clean W(110), reaction H2 → H* + H*, 1.13 nm² cell, gas at 10 Pa by transition-state theory on r2SCAN+rVV10 (remark: this method missed its lab check on barriers; assumes that the H is carried off; the adsorbed molecule has a nearly broken bond) => log10 of the net rate per site in s⁻¹, ignoring competing reactions (150 °C) 5.3, log10 of the net rate per site in s⁻¹, ignoring competing reactions (250 °C) 5.2, log10 of the net rate per site in s⁻¹, ignoring competing reactions (350 °C) 5.2, log10 of the net rate per site in s⁻¹, ignoring competing reactions (450 °C) 5.1
amorphous SiO2 with 4.1 OH per nm², reaction Ru(chd)(CO)3 → Ru(chd)(CO)2* + CO (Ru(chd)(CO)3 = tricarbonyl(1,3-cyclohexadiene)ruthenium) at a full inhibitor layer of butylphosphonic acid (bound by BuPO3H2 + OH* → PC4H10O3* + H2O; 3.4 per nm²), 1.45 nm² cell, gas at 10 Pa by transition-state theory on r2SCAN+rVV10 (remark: not checked against measurements; from a constrained structure, not a true saddle; one patch of a glass that a learned potential made; the final products' energy is unknown; the slab has a lower form; with estimated vibrations) => log10 of the net rate per site in s⁻¹, ignoring competing reactions (150 °C) -41.1, log10 of the net rate per site in s⁻¹, ignoring competing reactions (250 °C) -33.3, log10 of the net rate per site in s⁻¹, ignoring competing reactions (350 °C) -28.0
clean Ru(0001), reaction OctSH → C8H17S* + H* (by C-H scission; OctSH = 1-octanethiol), 1.57 nm² cell, gas at 10 Pa by transition-state theory on rev-vdW-DF2//r2SCAN+rVV10 (remark: this method missed its lab check on sticking probabilities; assumes that the H is carried off; crowded by its periodic images; with estimated vibrations) => log10 of the net rate per site in s⁻¹, ignoring competing reactions (150 °C) 4.2, log10 of the net rate per site in s⁻¹, ignoring competing reactions (250 °C) 4.3, log10 of the net rate per site in s⁻¹, ignoring competing reactions (350 °C) 4.2, log10 of the net rate per site in s⁻¹, ignoring competing reactions (450 °C) 4.2
F-terminated amorphous Al$_2$O$_3$ (7.2 F nm⁻²), reaction MoO2Cl2 → MoO2Cl* + Cl* at a full inhibitor layer of aniline (bound by aniline → aniline*; 0.9 per nm²), 1.11 nm² cell, gas at 10 Pa by transition-state theory on ωB97M-V//r2SCAN+rVV10 (remark: not checked against measurements; from a constrained structure, not a true saddle; in the adsorbed product the ligand only bridges to the surface; one patch of a glass that a learned potential made; the constraint may raise the top; the product can fall back, so it assumes a further step that takes 1 s; the slab has a lower form; with estimated vibrations) => log10 of the net rate per site in s⁻¹, ignoring competing reactions (250 °C) -6.6, log10 of the net rate per site in s⁻¹, ignoring competing reactions (400 °C) -8.1, log10 of the net rate per site in s⁻¹, ignoring competing reactions (550 °C) -9.0
a-HfO$_2$ with a surface OH coverage of 6.7 per nm², reaction [C6H5N]H* + Hf(NEtMe)4 → [C6H5N]Hf(NEtMe)3* + HNEtMe (Hf(NEtMe)4 = tetrakis(ethylmethylamido)hafnium) at a full inhibitor layer of aniline (bound by aniline + OH* → C6H6N* + H2O; 4.2 per nm²), less one molecule per cell,, 1.19 nm² cell, gas at 10 Pa by transition-state theory on r2SCAN+rVV10 (remark: not checked against measurements; crowded by its periodic images; one patch of a glass that a learned potential made; with estimated vibrations) => log10 of the net rate per site in s⁻¹, ignoring competing reactions (150 °C) -6.0, log10 of the net rate per site in s⁻¹, ignoring competing reactions (250 °C) -5.6, log10 of the net rate per site in s⁻¹, ignoring competing reactions (350 °C) -5.3
OH- and NH-terminated β-Si$_3$N$_4$(0001) (6.0 OH/nm², 6.0 NH/nm²), reaction O-H* + Ru(PhEt)(Et-chd) → O-Ru(Et-chd)(PhEt·H)* (Ru(PhEt)(Et-chd) = (1-ethyl-1,4-cyclohexadiene)(ethylbenzene)ruthenium), 1.50 nm² cell, gas at 10 Pa by transition-state theory on ωB97M-V//r2SCAN+rVV10 (remark: r2SCAN+rVV10 missed its lab check on sticking probabilities; a lower path may exist; the product can fall back, so it assumes a further step that takes 1 s; the slab has a lower form; with estimated vibrations) => log10 of the net rate per site in s⁻¹, ignoring competing reactions (150 °C) -14.5, log10 of the net rate per site in s⁻¹, ignoring competing reactions (250 °C) -14.8, log10 of the net rate per site in s⁻¹, ignoring competing reactions (350 °C) -15.1, log10 of the net rate per site in s⁻¹, ignoring competing reactions (450 °C) -15.2
a-TiO$_2$ with a surface OH coverage of 4.1 per nm², reaction Mo(CO)6 → Mo(CO)5* + CO, 1.46 nm² cell, gas at 10 Pa by transition-state theory on r2SCAN+rVV10 (remark: this method missed its lab check on sticking probabilities; one patch of a glass that a learned potential made) => log10 of the net rate per site in s⁻¹, ignoring competing reactions (150 °C) -7.7, log10 of the net rate per site in s⁻¹, ignoring competing reactions (250 °C) -6.3, log10 of the net rate per site in s⁻¹, ignoring competing reactions (350 °C) -5.3, log10 of the net rate per site in s⁻¹, ignoring competing reactions (450 °C) -4.6
SiC (4H polytype, (0001) surface, one OH bound to each top Si), reaction OH* + aniline → NHPh* + H2O, 0.98 nm² cell, gas at 10 Pa by transition-state theory on HSE06-D3(BJ)//r2SCAN+rVV10 (remark: r2SCAN+rVV10 missed its lab check on sticking probabilities; a higher saddle may lie on the way; an unconfirmed saddle; on the hexagonally stacked one of this polytype's two terraces; with estimated vibrations) => log10 of the net rate per site in s⁻¹, ignoring competing reactions (150 °C) -32.3, log10 of the net rate per site in s⁻¹, ignoring competing reactions (250 °C) -26.2, log10 of the net rate per site in s⁻¹, ignoring competing reactions (350 °C) -22.0, log10 of the net rate per site in s⁻¹, ignoring competing reactions (450 °C) -18.9